DFT results

With DFT-r2SCAN, we obtain for CsRb3Cd2Ge2 (Pm) an effective mass of holes at an angle of 11° to [10−1] of 1.1 m_e, a b-axis hole effective mass of 2.2 m_e and an effective mass of holes at an angle of 12° to [101] of 3.9 m_e.

Calculations on Cs2PdIrO6 (P-3m1) with DFT-r2SCAN yield an effective mass of holes in the a–b plane of 7.2 m_e and a mh* along c of 3.4 m_e.

Calculations on Nb3TeI4Cl3 (P3m1) with r2SCAN+rVV10 yield an effective mass of holes in the a–b plane of 8.7 m_e and a mh* along c of 11 m_e.

Calculations on C14H10N8S2 (P-1) with r2SCAN+rVV10 yield a valence-band hole effective mass at an angle of 7° to a of 3.3 m_e and a hole effective mass at 11° from the normal to the ac plane of 8.1 m_e.

Calculations on CrB6H16 (P-1) with r2SCAN+rVV10 yield a valence-band hole effective mass at an angle of 6° to a of 4.3 m_e and a hole effective mass at 8° from the normal to the ab plane of 46 m_e.

With r2SCAN+rVV10, we obtain for Tl2TeBr2Cl4 (I4/m) an effective mass of holes in the a–b plane of 3.0 m_e and a mh* along c of 1.2 m_e.

Calculations on C17H12ClNO (P-1) with r2SCAN+rVV10 yield an effective mass of holes at an angle of 10° to [110] of 7.0 m_e, a mh at 19° to [001] of 14 m_e and an effective mass of holes at an angle of 29° to [1−10] of 23 m_e.

Calculations on Cs3La2AcS6 (C2/m) with r2SCAN+rVV10 yield a valence-band hole effective mass at an angle of 6° to a of 1.6 m_e, a b-axis hole effective mass of 1.7 m_e and a hole effective mass at 6° from the normal to the ab plane of 2.3 m_e.